Calculated properties

Ba2Ir3O9 [I23], (100) surface, ending in half a plane of Ba over half a plane of O, half a plane of O, half a plane of Ba and IrO2
functional: DFT-r2SCAN
surface energy: 1.04 J/m²

CsCl-type PdMg [Pm-3m], (111) slab, top layer a half layer of Pd, then Mg
functional: DFT-r2SCAN
work function: 4.02 eV

MnKAs [P4/nmm], (001) slab, top layer K, then As, from the bulk band edges
functional: r²SCAN+rVV10
remark: The ionisation energy lies outside the usual range, so it may be wrong
ionization potential: 1.63 eV

VBiCa2O6 [Cmc21], vacancy on the oxygen sublattice (v_O), 8b (0.15, 0.5, 0.75)
functional: r²SCAN with HSE06 band edges
remark: further charges may be stable
transition level above valence band (+2/0): 2.28 eV
transition level below conduction band (+2/0): 1.93 eV

Ba8Al10O41B12 [P-1], nitrogen at the oxygen position (NO), 2i, frac. coords. 0.2 0.85 0.33, growth conditions minimizing the defect's E_form
functional: r²SCAN with HSE06 band edges
remark: further charges may be stable
formation energy with Fermi level at valence band top (charge 0): 2.53 eV
formation energy with Fermi level at valence band top (charge -1): 5.25 eV

Sr5(AsO4)3F [P63/m], (0001) surface, ending in half a plane of Sr over 3 O, from the bulk band edges
functional: DFT-r2SCAN
electron affinity: 1.22 eV

CuCaO2 [Cmmm]
functional: DFT-r2SCAN
volume: 11.7 Å³ per atom

Cu5CsSe3 [Pmma], (001) slab, top layer Cs, then 2 Se, from the bulk band edges
functional: DFT-HSE06
ionization potential: 2.58 eV

L12 Pd3Ti [Pm-3m], (111) slab, top layer Pd3Ti, then Pd3Ti
functional: DFT-r2SCAN
tensile surface stress averaged over directions: 2.0 N/m

Ta2K3AsS11 [Cc], (010) slab, top layer a half layer of K, then S, a half layer of K and S, from the bulk band edges
functional: DFT-r2SCAN
electron affinity: 2.43 eV

InGaZnO4 [P2/m], N on O's site next to a vacancy of O, an ordered alloy
functional: DFT-r2SCAN
remark: N_O–v_O(+6) may not be converged; the host may rearrange around N_O–v_O(+4); N_O–v_O(+4) may not be converged
transition level above valence band (+6/+4): -0.54 eV

K2NiF4-type CdRb2Cl4, native rubidium interstitial (Rb_i), growth conditions most conducive to defect formation
functional: r²SCAN+rVV10 with HSE06 band edges
remark: further charges may be stable
formation energy with Fermi level at valence band top (charge +1): -2.24 eV

CHKN2 [P212121], (011) slab, top layer H, then H and N
functional: r²SCAN+rVV10
outer atoms move out from slab middle (H): 0.26 Å

Al8HfSc3 [R3m], (01-12) slab, top layer 2 Sc, then 2 Al and, on the other side, top layer 6 Al, then ScHf
functional: DFT-r2SCAN
mean surface energy: 1.46 J/m²
mean tensile surface stress averaged over directions: 1.6 N/m

MnCu2GeS4 [Pmn21], (120) slab, top layer CuS, then MnS and S
functional: DFT-r2SCAN
moment within spheres of topmost atoms (Mn): 4.13 μB

ordered TiIn0.75Al0.25 [P4/mmm], (100) slab, top layer In (out of In3Al), then 4 Ti
functional: DFT-r2SCAN
work function: 3.95 eV